Crystal; Symmetry; System; Functional; Remark; Result
a-InZnO (In:Zn = 1:2); -; "In atom (with a share of the trapped electrons; neighbours O at 2.13, 2.15, 2.31 and 2.49 Å; nearest metal Zn at 2.71 Å; 1.71 Å from the defect) at an O vacancy with one H 3.9 Å away (charge -1; as H on metal; the missing O was bonded to 1 In and 3 Zn; the metals nearest to the vacant site are In at 1.7 Å, Zn at 1.8 Å, In at 2.4 Å, In at 2.5 Å and Zn at 3.2 Å)"; HSE06 ΔSCF on r2SCAN geometries; "not checked against measurements; a learned potential made the glass; it may ionize in a larger cell; metals trap two of the electrons, and in HSE06 such forms are almost never as stable as charge +1; includes a lasting rearrangement of the glass; without the cell's charged background, about 0.2 eV higher per unit of positive charge"; ΔBE(In 3d) relative to the In mean in the defect-free film -0.14 eV
amorphous In-Ga-Zn-O (In:Ga:Zn = 4:1:1); -; "In atom (neighbours O at 2.12, 2.13, 2.15, 2.16 and 2.19 Å; H at 1.94 Å; nearest metal In at 2.98 Å; 1.94 Å from the defect) at an O vacancy holding one H (charge +1; as H on metal; the missing O was bonded to 4 In; nearest metals In at 2.1 Å, In at 2.3 Å, In at 2.5 Å, In at 2.6 Å and Ga at 3.3 Å)"; r2SCAN ΔSCF; "not checked against measurements; a learned potential made the glass; without the cell's charged background, about 0.2 eV higher per unit of positive charge"; ΔBE(In 3d) relative to the In mean in the defect-free film 0.19 eV
a-InGaO (In:Ga = 2:1); -; "In atom (with a share of the trapped electrons; neighbours O at 2.15, 2.15, 2.23, 2.25 and 2.33 Å; nearest metal In at 3.07 Å; 2.63 Å from the defect) at interstitial H (charge -1; as a hydroxyl; nearest metals In at 2.6 Å, In at 2.6 Å, Ga at 2.8 Å, Ga at 2.9 Å and In at 2.9 Å)"; r2SCAN ΔSCF; "not checked against measurements; a learned potential made the glass; it may ionize in a larger cell; metals trap two of the electrons, and in HSE06 such forms are almost never as stable as charge +1; includes a lasting rearrangement of the glass; without the cell's charged background, about 0.2 eV higher per unit of positive charge"; ΔBE(In 3d) relative to the In mean in the defect-free film -0.54 eV
a-InGaO (In:Ga = 1:5); -; "In atom (with a share of the trapped electrons; neighbours O at 2.18, 2.19, 2.19, 2.21 and 2.53 Å; nearest metal In at 2.86 Å; 3.7 Å from the defect) at interstitial H (charge -1; as a hydroxyl; nearest metals Ga at 2.5 Å, Ga at 2.6 Å, Ga at 2.8 Å, Ga at 3.0 Å and Ga at 3.2 Å)"; r2SCAN ΔSCF; "not checked against measurements; a learned potential made the glass; metals trap two of the electrons, and in HSE06 such forms are almost never as stable as charge +1; includes a lasting rearrangement of the glass; without the cell's charged background, about 0.2 eV higher per unit of positive charge"; ΔBE(In 3d) relative to the In mean in the defect-free film -0.33 eV
amorphous In-Zn oxide (In:Zn = 5:1); -; "In atom (neighbours O at 2.07, 2.08, 2.12, 2.19 and 2.28 Å; nearest metal In at 3.18 Å; 2.79 Å from the defect) at interstitial H (charge +1; as a hydroxyl; nearest metals In at 2.4 Å, In at 2.6 Å, Zn at 2.8 Å, In at 2.8 Å and In at 2.8 Å)"; HSE06 ΔSCF on r2SCAN geometries; "not checked against measurements; a learned potential made the glass; without the cell's charged background, about 0.2 eV higher per unit of positive charge"; ΔBE(In 3d) relative to the In mean in the defect-free film 0.38 eV
amorphous In2O3; -; nearest metal to an H on metal at an O vacancy holding one H (charge +1); r2SCAN ΔSCF; "not checked against measurements; a learned potential made the glass; without the cell's charged background, about 0.2 eV higher per unit of positive charge; some sites include a lasting rearrangement of the glass"; "In 3d ⟨ΔEb⟩ over 21 In sites (zero at the mean In binding energy of the film without defects) 0.21 eV; lowest In 3d chemical shift from the mean indium binding energy in the defect-free film (21 sites where the atom is indium) -0.16 eV; In 3d core-level binding energy shift relative to the In average in the defect-free film (maximum over 21 sites where the atom is In) 0.65 eV; relative In 3d binding energy (In mean in the defect-free film set to zero), mean across the 8 sites with 4 O + 1 H coordination 0.31 eV; relative In 3d binding energy (In mean in the defect-free film set to zero), mean across the 13 sites with 5 O + 1 H coordination 0.15 eV"
am-InGaZnO4; -; "In atom (with a share of the trapped electrons; neighbours O at 2.23, 2.23, 2.25 and 2.41 Å; nearest metal In at 2.98 Å; 1.84 Å from the defect) at an O vacancy holding one H (charge -1; as H on metal; the missing O was bonded to 3 In; nearest metals In at 1.7 Å, In at 1.8 Å, In at 2.2 Å, Zn at 3.1 Å and In at 3.2 Å)"; r2SCAN ΔSCF; "not checked against measurements; a learned potential made the glass; it may ionize in a larger cell; metals trap two of the electrons, and in HSE06 such forms are almost never as stable as charge +1; without the cell's charged background, about 0.2 eV higher per unit of positive charge"; ΔBE(In 3d) relative to the In mean in the defect-free film -0.55 eV
a-InZnO (In:Zn = 1:3); -; "In atom (with a share of the trapped electrons; neighbours O at 2.21, 2.24 and 2.31 Å; nearest metal Zn at 2.84 Å; 2.73 Å from the defect) at interstitial H (charge -1; as a hydroxyl; nearest metals Zn at 2.3 Å, Zn at 2.4 Å, Zn at 2.4 Å, In at 2.7 Å and Zn at 2.8 Å)"; LAK ΔSCF on r2SCAN geometries; "not checked against measurements; a learned potential made the glass; it may ionize in a larger cell; metals trap two of the electrons, and in HSE06 such forms are almost never as stable as charge +1; includes a lasting rearrangement of the glass; without the cell's charged background, about 0.2 eV higher per unit of positive charge"; ΔBE(In 3d) relative to the In mean in the defect-free film -0.59 eV
a-InGaO (In:Ga = 1:1); -; "In atom (neighbours O at 2.06, 2.08, 2.08, 2.17 and 2.18 Å; nearest metal In at 3.27 Å; 2.61 Å from the defect) at interstitial H (charge +1; as a hydroxyl; nearest metals In at 2.5 Å, In at 2.6 Å, In at 2.7 Å, Ga at 2.8 Å and Ga at 2.8 Å)"; r2SCAN ΔSCF; "not checked against measurements; a learned potential made the glass; includes a lasting rearrangement of the glass; without the cell's charged background, about 0.2 eV higher per unit of positive charge"; ΔBE(In 3d) relative to the In mean in the defect-free film 0.32 eV
amorphous In-Ga-Zn-O (In:Ga:Zn = 3:1:2); -; "In atom (with a share of the trapped electrons; neighbours O at 2.15, 2.17 and 2.41 Å; nearest metal Zn at 2.99 Å; 1.99 Å from the defect) at an O vacancy holding one H (charge -1; as H on metal; the missing O was bonded to 1 In and 3 Zn; nearest metals Zn at 1.7 Å, Zn at 1.9 Å, In at 2.0 Å, Zn at 2.1 Å and Zn at 3.3 Å)"; LAK ΔSCF on r2SCAN geometries; "not checked against measurements; a learned potential made the glass; it may ionize in a larger cell; metals trap two of the electrons, and in HSE06 such forms are almost never as stable as charge +1; without the cell's charged background, about 0.2 eV higher per unit of positive charge"; ΔBE(In 3d) relative to the In mean in the defect-free film -0.66 eV
monoclinic HfO2; P21/c; In on Hf's site next to Nb on Hf's site, charge 0, atom: In with 7 O at 2.09 to 2.35 Å, part of the defect; PBEsol ΔSCF on r2SCAN geometries; such values missed their lab check, which had only other elements; ΔEB(In 3d) relative to In_Hf (q = -1) 0.28 eV
amorphous In-Zn oxide (In:Zn = 1:1); -; "In atom (neighbours O at 2.08, 2.17, 2.22, 2.34 and 2.36 Å; H at 1.83 Å; nearest metal Zn at 2.91 Å; 1.83 Å from the defect) at interstitial H (charge -1; as H on metal; nearest metals In at 1.8 Å, In at 1.9 Å, Zn at 2.9 Å, Zn at 3.0 Å and Zn at 3.2 Å)"; LAK ΔSCF on r2SCAN geometries; "not checked against measurements; a learned potential made the glass; usually not the lowest form at this charge; without the cell's charged background, about 0.2 eV higher per unit of positive charge"; ΔBE(In 3d) relative to the In mean in the defect-free film -0.24 eV
CuAu-I ordered InGaAs2; P-4m2; Hg atom occupying a Ga lattice site (Hg_Ga), In and Ga in alternate (001) planes (the real alloy is mostly random), charge -1, atom: In with 4 As at 2.59 to 2.64 Å, 4.2 Å from the defect; r2SCAN ΔSCF; "such values missed their lab check, which had only other elements; one k-point can split like atoms by about 0.3 eV"; "In 3d core-electron binding energy shift (ΔCEBE) relative to the pristine lattice -0.26 eV; initial-state contribution to the In 3d core-level shift relative to the perfect crystal -0.26 eV; core-hole screening component of the indium 3d XPS chemical shift vs. the defect-free crystal 0.00 eV"
amorphous In-Ga-Zn-O (In:Ga:Zn = 5:1:3); -; "metal with a share of the trapped electrons at an O vacancy holding one H (charge -1; with two electrons trapped on metals)"; LAK ΔSCF on r2SCAN geometries; "not checked against measurements; a learned potential made the glass; without the cell's charged background, about 0.2 eV higher per unit of positive charge; most sites may ionize in a larger cell; most sites are probably less stable than at charge +1"; "In 3d BE shift vs. the defect-free film's In mean (average of the 20 sites with 4 O as bonded neighbors) -0.33 eV; In 3d BE shift vs. the defect-free film's In mean (average of the 6 sites with 5 O as bonded neighbors) -0.45 eV"
non-crystalline HfO2 layer over a non-crystalline InGaZn4O7 underlayer; -; "In atom (bonded to 5 O at 2.11 to 2.20 Å; 5.0 Å from the defect's centre; 2.9 Å into the amorphous InGaZn4O7 from the interface) at an O vacancy with added 2 H (charge +4; 2.0 Å into the amorphous InGaZn4O7 from the interface) in a stack"; HSE06 ΔSCF; "atoms' shifts narrowly missed their lab check; one small model of the interface; includes a wider rearrangement of the stack; the passivant doesn't stay bonded at the defect"; In 3d core-level shift relative to the same atom in the defect-free structure 0.91 eV
zinc-blende InP; F-43m; Tc on In's site, charge 0, atom: In with 4 P at 2.56 to 2.60 Å, 4.1 Å from the defect; PBEsol ΔSCF on r2SCAN geometries; "such values missed their lab check, which had only other elements; one k-point can split like atoms by about 0.3 eV"; In 3d core-electron binding energy shift (ΔCEBE) relative to the pristine lattice -0.13 eV
a-InGaO (In:Ga = 1:2); -; "In atom (with a share of the trapped electrons; neighbours O at 2.14, 2.18, 2.25 and 2.31 Å; nearest metal Ga at 2.71 Å; 1.82 Å from the defect) at an O vacancy (charge 0; the missing O was bonded to 1 In and 2 Ga; nearest metals Ga at 1.7 Å, In at 1.8 Å, Ga at 2.4 Å, Ga at 3.4 Å and Ga at 3.4 Å)"; HSE06 ΔSCF on r2SCAN geometries; "not checked against measurements; a learned potential made the glass; it may ionize in a larger cell"; ΔBE(In 3d) relative to the In mean in the defect-free film -1.26 eV
amorphous In-Ga-Zn-O (In:Ga:Zn = 2:3:1); -; metal atom (of those within 4 Å) whose 1s level changes most at an O vacancy (charge +2); LAK ΔSCF on r2SCAN geometries; "not checked against measurements; a learned potential made the glass; without the cell's charged background, about 0.2 eV higher per unit of positive charge; some sites include a lasting rearrangement of the glass"; "In 3d BE shift vs. the defect-free film's In mean (average of the 4 sites with 4 O as bonded neighbors) 0.57 eV; In 3d BE shift vs. the defect-free film's In mean (average of the 9 sites with 5 O as bonded neighbors) 0.47 eV; Zn 2p ⟨ΔEb⟩ over 4 Zn sites (zero at the mean Zn binding energy of the film without defects) 0.41 eV; lowest Zn 2p chemical shift from the mean zinc binding energy in the defect-free film (4 sites where the atom is zinc) -0.01 eV; Zn 2p core-level binding energy shift relative to the Zn average in the defect-free film (maximum over 4 sites where the atom is Zn) 0.94 eV"
amorphous In-Ga-Zn oxide (In:Ga:Zn = 3:1:1); -; "metal with a share of the trapped electrons at an O vacancy holding one H (charge -1; with two electrons trapped on metals)"; r2SCAN ΔSCF; "not checked against measurements; a learned potential made the glass; without the cell's charged background, about 0.2 eV higher per unit of positive charge; most sites may ionize in a larger cell; some sites include a lasting rearrangement of the glass; most sites are probably less stable than at charge +1"; "In 3d ⟨ΔEb⟩ over 33 In sites (zero at the mean In binding energy of the film without defects) -0.42 eV; lowest In 3d chemical shift from the mean indium binding energy in the defect-free film (33 sites where the atom is indium) -0.98 eV; In 3d core-level binding energy shift relative to the In average in the defect-free film (maximum over 33 sites where the atom is In) -0.07 eV; In 3d BE shift vs. the defect-free film's In mean (average of the 7 sites with 3 O as bonded neighbors) -0.62 eV; In 3d BE shift vs. the defect-free film's In mean (average of the 21 sites with 4 O as bonded neighbors) -0.39 eV; In 3d BE shift vs. the defect-free film's In mean (average of the 3 sites with 5 O as bonded neighbors) -0.33 eV"
a-InZnO (In:Zn = 2:1); -; "In atom (neighbours O at 2.08, 2.08, 2.09, 2.21 and 2.25 Å; nearest metal In at 3.14 Å; 2.89 Å from the defect) at interstitial H (charge +1; as a hydroxyl; nearest metals Zn at 2.4 Å, In at 2.6 Å, Zn at 2.8 Å, In at 2.9 Å and In at 2.9 Å)"; r2SCAN ΔSCF; "not checked against measurements; a learned potential made the glass; without the cell's charged background, about 0.2 eV higher per unit of positive charge"; ΔBE(In 3d) relative to the In mean in the defect-free film 0.24 eV
Al2O3 on cation-terminated In0.5Ga0.5As(001); -; "In atom (bonded to 2 O at 2.15 to 2.21 Å and 2 As at 2.58 to 2.61 Å; 3.1 Å from the defect's centre; 0.6 Å into the In0.5Ga0.5As from the interface) at an O vacancy (charge +2; at the interface) in a stack"; HSE06 ΔSCF; "atoms' shifts narrowly missed their lab check; one small model of the interface; the alloy is an ordered stand-in"; In 3d core-level shift relative to the same atom in the defect-free structure 0.73 eV
amorphous In-Ga-Zn-O (In:Ga:Zn = 2:1:3); -; "In atom (with a share of the trapped electrons; neighbours O at 2.23, 2.25, 2.32 and 2.40 Å; nearest metal Zn at 2.98 Å; 1.75 Å from the defect) at an O vacancy holding one H (charge -1; as H on metal; the missing O was bonded to 2 In and 2 Zn; nearest metals Zn at 1.5 Å, In at 1.7 Å, Zn at 2.1 Å, In at 2.5 Å and In at 3.5 Å)"; r2SCAN ΔSCF; "not checked against measurements; a learned potential made the glass; it may ionize in a larger cell; metals trap two of the electrons, and in HSE06 such forms are almost never as stable as charge +1; without the cell's charged background, about 0.2 eV higher per unit of positive charge"; ΔBE(In 3d) relative to the In mean in the defect-free film -0.52 eV
amorphous In-Ga-Zn-O (In:Ga:Zn = 3:2:1); -; "In atom (neighbours O at 2.04, 2.11, 2.23, 2.23 and 2.36 Å; H at 1.78 Å; nearest metal Ga at 3.09 Å; 1.78 Å from the defect) at interstitial H (charge -1; as H on metal; nearest metals In at 1.8 Å, In at 2.2 Å, Zn at 2.8 Å, In at 3.2 Å and Ga at 3.4 Å)"; LAK ΔSCF on r2SCAN geometries; "not checked against measurements; a learned potential made the glass; usually not the lowest form at this charge; without the cell's charged background, about 0.2 eV higher per unit of positive charge"; ΔBE(In 3d) relative to the In mean in the defect-free film -0.84 eV
non-crystalline HfO2 layer over a non-crystalline InGa3Zn2O8 underlayer; -; "In atom (bonded to 6 O at 2.01 to 2.42 Å; 2.7 Å from the defect's centre; 2.6 Å into the amorphous InGa3Zn2O8 from the interface) at an O vacancy with added N (charge +5; 0.3 Å into the amorphous InGa3Zn2O8 from the interface) in a stack"; PBEsol ΔSCF on HSE06 geometries; "atoms' shifts narrowly missed their lab check; one small model of the interface; includes a wider rearrangement of the stack; atoms move off their sites"; "In 3d core-level shift relative to the same atom in the defect-free structure 0.84 eV; initial-state term of ΔEB(In 3d) relative to the same atom in the defect-free model 0.78 eV; In 3d chemical shift due to final-state effects, relative to the same atom in the defect-free system 0.06 eV"